Computed values

According to r2SCAN+rVV10, Tb(0001) on ThTe(111) has a minimum distance across the interface d_min of 3.09 angstrom and a ΔΦ (Tb relative to ThTe) of 0.544 eV.
According to r2SCAN+rVV10, PtAs2(110) on InP(110), lattice match 2 has an ideal work of separation of 1.53 J m⁻², a minimum distance across the interface d_min of 2.40 angstrom and an interfacial dipole of 0.242 eV.
According to a dielectric-dependent hybrid + spin-orbit coupling, the junction between Ba0.5Sr0.5TiO3 and SrZr0.25Ti0.75O3, coherently strained to (001)-oriented NdGaO3 has a valence band discontinuity ΔE_v (positive if higher in Ba0.5Sr0.5TiO3) of 0.428 eV, a calculated band gap E_g of Ba0.5Sr0.5TiO3 of 3.30 eV and a calculated band gap E_g of SrZr0.25Ti0.75O3 of 3.82 eV.
According to r2SCAN+rVV10 with HSE06 band edges, I41/a BaWO4(001) on F-43m BAs(110) has a valence band discontinuity ΔE_v (positive if higher in BaWO4) of -3.67 eV and a conduction band discontinuity ΔE_c (positive if higher in BaWO4) of 0.794 eV.
According to r2SCAN+rVV10, Er(10-10) on Ba2ZrS4(001), lattice match 2 (remark: this method failed a lab check: work of separation) has an ideal work of separation of 1.34 J m⁻².
According to r2SCAN+rVV10 with HSE06 band edges, a vertical phosphorene/SnS2 heterostructure of monolayers (remark: unreliable, as it has next to no gap) has a conduction band discontinuity ΔE_c (positive if higher in phosphorene) of 0.934 eV.
At the r2SCAN+rVV10 level, In(101) on NiS(10-11) shows a minimum distance across the interface d_min of 2.58 angstrom.
According to r2SCAN+rVV10 with HSE06 band edges, I41/a SrZnF4(101) on R-3c Al2O3(01-12) has a valence band discontinuity ΔE_v (positive if higher in SrZnF4) of -2.22 eV and a conduction band discontinuity ΔE_c (positive if higher in SrZnF4) of -2.76 eV.
At the r2SCAN+rVV10 level, Cmcm CaAg(001) on P4/nmm SnO(001) shows a minimum distance across the interface d_min of 2.95 angstrom and an interfacial dipole of -0.636 eV.
At the r2SCAN+rVV10 with HSE06 band edges level, Fm-3m Co2FeSi(100) on P4mm BaTiO3(100), fit 2 (remark: this method failed a lab check: a barrier's change between two metals on one substrate) shows an electron Schottky barrier of 0.846 eV and a hole Schottky barrier of 2.44 eV.
At the r2SCAN+rVV10 level, I4/mmm TiAl3(112) on F-43m ZnS(110) shows a minimum distance across the interface d_min of 2.42 angstrom and an interfacial dipole of -0.303 eV.
According to HSE06 with r2SCAN's spin-orbit shift, a vertical InOBr/Mo0.5W0.5Se2 heterostructure of monolayers has a calculated band gap E_g of Mo0.5W0.5Se2 of 1.76 eV and a calculated band gap E_g of InOBr of 3.65 eV.
At the r2SCAN+rVV10 with HSE06 band edges level, 1L WSi2N4 supported on RuAl(110) (remark: this method failed a lab check: a barrier's change between two contacts, against spectra) shows an electron Schottky barrier of 1.24 eV and a hole Schottky barrier of 1.45 eV.
According to r2SCAN+rVV10 with HSE06 band edges, the NdS(100)/Cu2CdSnTe4(001) interface (remark: this method failed a lab check: a barrier's change between two metals on one substrate; 4f levels left out) has an electron Schottky barrier of 0.487 eV and a hole Schottky barrier of 0.0250 eV.
According to r2SCAN+rVV10 with HSE06 band edges, 1L MoSe2 supported on Td-WTe2 (remark: this method failed a lab check: a barrier's change between two contacts, against spectra) has an electron Schottky barrier of 0.855 eV and a hole Schottky barrier of 0.950 eV.
According to r2SCAN+rVV10, 1L GaS supported on Ti(0001) (remark: the sheet didn't stay whole) has a rigid work of separation of 6.83 J m⁻², a vertical distance between the monolayer and the surface of 1.70 angstrom, a contact work function of 4.54 eV and a shift of the vacuum level caused by the 2D overlayer of 0.710 eV.
According to r2SCAN+rVV10, Al(111) on Bi2Se3O10(110) has a minimum distance across the interface d_min of 1.78 angstrom and an interfacial dipole of -0.502 eV.
At the r2SCAN+rVV10 level, InF3(01-12) on AlInP2(100) [zincblende (110)] shows an ideal work of separation of 1.41 J m⁻², a minimum distance across the interface d_min of 1.74 angstrom and an interfacial dipole of -0.129 eV.
At the HSE06 + spin-orbit coupling level, the junction between In0.875Ga0.125As and In0.5Al0.3125Ga0.1875Sb, coherently strained to (001)-oriented AlSb shows a conduction band discontinuity ΔE_c (positive if higher in In0.5Al0.3125Ga0.1875Sb) of 1.09 eV, a valence band discontinuity ΔE_v (positive if higher in In0.875Ga0.125As) of -0.468 eV, a calculated band gap E_g of In0.875Ga0.125As of 0.119 eV and a calculated band gap E_g of In0.5Al0.3125Ga0.1875Sb of 0.740 eV.
At the r2SCAN+rVV10 level, NbTe2(20-1) on AgBr(110), lattice match 2 (remark: this method failed a lab check: work of separation) shows an ideal work of separation of 0.393 J m⁻².
At the r2SCAN+rVV10 with HSE06 band edges level, the Ta(111)/AgScSe2(10-12) interface (remark: this method failed a lab check: a barrier's change between two metals on one substrate) shows an electron Schottky barrier of 0.386 eV and a hole Schottky barrier of 0.964 eV.
According to r2SCAN+rVV10 with HSE06 band edges, MgBr2 on BiOI has a conduction band discontinuity ΔE_c (positive if higher in MgBr2) of 2.59 eV.
According to r2SCAN, the (30-31) surface of CaHg3 (P63/mmc) has a surface energy γ of 0.55 J m⁻².
At the r2SCAN+rVV10 level, TiN(100) on Ge4As2Te7(0001) shows a minimum distance across the interface d_min of 3.07 angstrom and an interfacial dipole of -1.41 eV.